Calculated properties

| Crystal | Space group | Theory | Volume per atom [Å^3/atom] |
|---|---|---|---|
| Ga<sub>4</sub>Sb<sub>2</sub>SnTe | Fmm2, no. 42 | PBE0 | 29 |
| Al<sub>3</sub>Cu<sub>2</sub>Sr<sub>4</sub> | C2/m, no. 12 | PET-MAD-S 1.6 (machine-learned potential) | 28 |
| Ru3Rh2CoAl6 | Immm | MACE-MPA-0 (machine-learned potential) | 13 |
| CuGe<sub>2</sub>P<sub>3</sub> | Cc, no. 9 | PET-OMAD-S (machine-learned potential) | 19 |